Q: What does PBEsol ΔSCF on r2SCAN+rVV10 geometries give for a C atom (bonded to 3 H and N; one of 6 alike) of intact adsorbed HfCp(NMe2)3 on bare (0001)-oriented ruthenium surface (surface coverage 0.99 nm⁻²) (remark: its lab check passed, but had no case like this)?
A: The C 1s BE (vs. E_F, one-point calibration to experiment) is 285.47 eV.

Q: What does a collision-limit estimate on r2SCAN-D4//PBE0-D3(BJ) give for the gas-phase reaction SnCl3(NEtMe) → SnCl2(NEtMe) + Cl (remark: not checked against measurements)?
A: The maximum possible log10 k∞ at 200 °C, k∞ in s⁻¹ is -16.4, the maximum possible log10 k∞ at 300 °C, k∞ in s⁻¹ is -10.5 and the maximum possible log10 k∞ at 400 °C, k∞ in s⁻¹ is -6.3.

Q: What does HSE06-D3(BJ)//r2SCAN+rVV10 give for the reaction GeH2(g) → GeH2* (addition to dangling bonds; the Ge atom bridges the two sites) at neighbouring atoms of two dimers in one row (bare Si and bare Si) on unpassivated, adsorbate-free Si(001) surface, 2×1 (2.36 nm² supercell) (remark: r2SCAN+rVV10 missed its lab check on barriers; a barrierless path may exist; a lower path may exist; a state with two lone dangling bonds may have a lower, spin-polarized form)?
A: The E_a (relative to the adsorbed state) is 0.99 eV, the transition-state energy relative to the separated reactants is -2.04 eV and the reverse activation barrier E_a(rev) is 0.98 eV.

Q: What does DFT (r2SCAN) give for wurtzite GaN alloyed with Yb at 25% of the cation sites (stress-free, Ga₃₆Yb₁₂N₄₈ SQS supercell, one configuration) (remark: not checked against measurements)?
A: The low-frequency dielectric constant for E ⊥ c, clamped cell is 10.48 and the ε_zz (static, z ∥ c) at constant strain is 12.70.

Q: What does a collision-limit estimate on CCSD(T)//PBE0-D3(BJ) give for the gas-phase reaction WCl(OH)5 → W(OH)5 + Cl (remark: not checked against measurements)?
A: The maximum possible log10 k∞ at 200 °C, k∞ in s⁻¹ is -12.8, the maximum possible log10 k∞ at 300 °C, k∞ in s⁻¹ is -7.6 and the maximum possible log10 k∞ at 400 °C, k∞ in s⁻¹ is -4.0.

Q: What does HSE06 on r2SCAN geometries give for an O atom (bonded to 3 In at 2.04 to 2.10 Å) in InGaZnO₄ in the amorphous phase (pristine structure from quench run 4) (remark: such values missed their lab check; a learned potential made the glass)?
A: The ¹⁷O quadrupole coupling C_Q (eQV_zz/h) is 5.36 MHz.

Task: estimate the a collision-limit estimate on ωB97M-V//PBE0-D3(BJ) result for the gas-phase reaction Pt(PMe3)3 → Pt(PMe3)2 + PMe3 (remark: not checked against measurements).
Answer: maximum possible log10 k∞ at 200 °C, k∞ in s⁻¹ 6.9, maximum possible log10 k∞ at 300 °C, k∞ in s⁻¹ 8.9 and maximum possible log10 k∞ at 400 °C, k∞ in s⁻¹ 10.3

Q: What does r2SCAN+rVV10//rev-vdW-DF2 give for chlorine abstraction from CpTiCl3* by Al(CH₃)₂Cl* to yield CpTiCl2* and Al(CH₃)₂Cl₂* on the Al-terminated (110) surface of γ-TiAl (remark: this method puts whole depositions too far uphill; the energy of spin polarization is rev-vdW-DF2's; the slab's lower magnetic state isn't used)?
A: The reaction energy E_rxn, non-interacting separate adsorbates is -0.80 eV.

Task: estimate the rev-vdW-DF2 result for CH₃NC(CH₃)NCH₂ adsorbed on the Rh(111) surface (remark: this method missed its lab check).
Answer: energy of adsorption (negative = exothermic) -3.04 eV and formation energy relative to CH₄(g), NH₃(g) and H₂(g) 3.10 eV

Task: estimate the ωB97X-D3(BJ) result for gaseous TiHF3 (name: trifluorohydridotitanium).
Answer: ZPE 0.371 eV, min. harmonic vib. freq. 195 cm^-1 and maximum harmonic vibrational wavenumber 1878 cm^-1

Task: estimate the DFT (r2SCAN) result for a Ga atom (with a share of the trapped electrons; neighbours O at 1.91, 1.98, 2.05 and 2.27 Å; nearest metal Ga at 2.56 Å; 1.57 Å from the defect) at an O vacancy (charge 0; the missing O was bonded to 2 Ga and 1 Zn; nearest metals Ga at 1.6 Å, Ga at 1.6 Å, Zn at 2.9 Å, Zn at 3.4 Å and Zn at 3.4 Å) in amorphous Ga-Zn oxide (Ga:Zn = 1:2) (remark: not checked against measurements; a learned potential made the glass; includes a lasting rearrangement of the glass; with the core hole its sign may differ).
Answer: ΔE_B(Ga 1s, initial state) with respect to the pristine-film Ga average 0.55 eV and change in the atom's initial-state Ga 1s binding energy on introducing the defect 0.14 eV

Q: What does B2GP-PLYP-D3(BJ)//ωB97X-D3(BJ) give for the RuOCl₂ + Cl⁺ + 2e⁻ channel in the electron ionization of gas-phase RuOCl₃ (remark: not checked against measurements; a ground state's spin is unsure)?
A: The 0 K thermochemical limit for the reaction is 15.19 eV.

Q: What does ωB97X-D3(BJ) give for gaseous PtH(SiH3)(CH3)2(CO)?
A: The magnitude of the dipole moment is 1.13 D.

Q: What does HSE06 + Boltzmann transport with a constant mean free path give for Mg3Pt2Al in Fd-3m (r2SCAN structure) (remark: the same calculation in r2SCAN missed its lab check)?
A: The n_H(295 K) from the magnitude of the mean Hall coefficient is 23.0 ×10²² cm⁻³ and the Hall-effect mobility at 295 K per nm of carrier mean free path is 0.148 cm²/Vs.

Q: What does r2SCAN on r2SCAN+rVV10 geometries give for a vacuum-separated HfO₂ (111) slab containing 5 cation planes and constructed from the non-centrosymmetric orthorhombic structure (space group Pca2_1) (polarization axis c, lattice free to relax in plane, areas based on the as-cleaved geometry, adsorbate-free) (remark: not checked against measurements; includes the effect of the field from its faces' net charge)?
A: The surface excess energy per unit area relative to the parent crystal, averaged over both sides is 1.481 J/m2 and the E_rel (reference: bulk monoclinic P21/c) is 476.8 meV per cation.

Q: What does HSE06-D3(BJ)//r2SCAN+rVV10 give for the reaction Bi (adatom) + Si (top layer) → Bi (top layer) + Si (adatom) (incorporation of an adatom) on unpassivated, adsorbate-free Si(001) surface, 2×1 (2.36 nm² supercell) (remark: not checked against measurements)?
A: The incorporation energy ΔE (exothermic negative) is -0.19 eV.

Q: What does PBEsol on rescaled r2SCAN geometries give for an unsupported nanowire of diameter 1 nm with its axis along [100], made of tetragonal CuAl₂ (copper dialuminide) in I4/mcm (33 atoms per unit cell, composition Al₂₂Cu₁₁, T = 300 K, transport along the wire axis) (remark: not checked against measurements; partly reconstructed from the ideal cut)?
A: The ballistic quantum conductance at ΔE_F = -0.2 eV is 5.96 G₀, the ballistic quantum conductance at ΔE_F = -0.1 eV is 5.70 G₀, the ballistic quantum conductance at ΔE_F = +0.1 eV is 4.25 G₀ and the ballistic quantum conductance at ΔE_F = +0.2 eV is 3.91 G₀.

Task: estimate the B2GP-PLYP-D3(BJ)//ωB97X-D3(BJ) result for the electron-attachment-induced cleavage of vapor-phase ReO₂F₂ into neutral ReOF₂ and the atomic oxygen anion (remark: not checked against measurements).
Answer: 0 K thermochemical limit for the reaction 4.45 eV

Task: estimate the rev-vdW-DF2//r2SCAN+rVV10 result for the ligand transfer F* + Al(CH3)3 → CH3* + AlF(CH3)2, which hands CH3 to a top Al atom (originally bonded to 4 F and 2 O) on amorphous AlOF (1.39 nm² cell) (remark: not checked against measurements; one site of one small amorphous model; the starting site has a lower form).
Answer: reactant adsorption energy before reaction (negative means binding) -1.28 eV and energy change of reaction, separated reactants to products after desorption 0.19 eV

Q: What does HSE06 on r2SCAN geometries give for an O atom (bonded to 2 In and 1 Ga; 2.97 Å from the defect) at interstitial H (charge -1; as H on metal; nearest metals In at 1.7 Å, Ga at 2.5 Å, Ga at 2.6 Å, Ga at 3.3 Å and Ga at 3.3 Å) in amorphous In-Ga-Zn oxide (In:Ga:Zn = 2:2:1) (remark: such values missed their lab check; a learned potential made the glass; the structure isn't a minimum in HSE06; usually not the lowest form at this charge)?
A: The ¹⁷O quadrupole coupling C_Q (eQV_zz/h) is 5.13 MHz.

Task: estimate the r2SCAN+rVV10 result for polar orthorhombic (Pca21) Hf0.5Zr0.5O2 with Sb on 12.5% of the cation sites and compensating vacancies on 3.12% of the O sites (stress-free, one quasi-random Hf14Zr14Sb4O62 cell, uniform polarization reversal with the polar and spacer layers swapping roles) (remark: this method missed its lab check; real films switch at far lower fields).
Answer: intrinsic coercive field for forward switching, from the steepest slope of the energy path 11.1 MV/cm and ideal coercive field from the steepest point of the switching energy profile, backward 5.6 MV/cm

Q: What does r2SCAN+rVV10 give for wurtzite Al0.75Sc0.25N with B on 8.33% of the cation sites ((0001) film at 0% biaxial strain, one quasi-random Al32Sc12B4N48 cell) (remark: not checked against measurements)?
A: The longitudinal wave velocity along the c axis at constant electric displacement is 9.36 km/s.

Task: estimate the B2GP-PLYP-D3(BJ)//ωB97X-D3(BJ) result for the gas-phase dissociative ionization e⁻ + Hf(NMe2)(OH)3 → Hf(NMe2)(OH)2⁺ + OH + 2 e⁻ (remark: not checked against measurements).
Answer: 0 K thermochemical limit for the reaction 11.58 eV

Q: What does hybrid DFT (HSE06) give for polar orthorhombic (Pca21) Hf0.5Zr0.5O2 with In on 12.5% of the cation sites and Nb on 12.5% of the cation sites (stress-free, one quasi-random Hf12Zr12In4Nb4O64 cell) (remark: not checked against measurements)?
A: The B_H is 164 GPa and the G_VRH is 97 GPa.